{"formula": "bare Cu(111) versus amorphous SiO2 with 4.1 OH per nm²", "case": "initial uptake of HfI4 with no inhibitor, precursor at 10 Pa", "xc": "transition-state theory on rev-vdW-DF2//r2SCAN+rVV10 (no better than guessing on published processes)", "remark": "this method missed its lab check on sticking probabilities; first steps on ideal surfaces, not a film's selectivity; one patch of a glass that a learned potential made; the reference surface relaxed to a lower form; the slab has a lower form; this approach missed its lab check on selectivity; uptake on Cu(111) may be too high", "log10 of the uptake rate on Cu(111) over that on SiO2 (150 °C)": 0.0, "log10 of the uptake rate on Cu(111) over that on SiO2 (250 °C)": 0.0, "log10 of the uptake rate on Cu(111) over that on SiO2 (350 °C)": -0.8}